Simulation summary

vdW-DF3-opt2 gives tetragonal Ta2Se (space group P4/nmm) a magnetic moment of 0.00 μB/atom.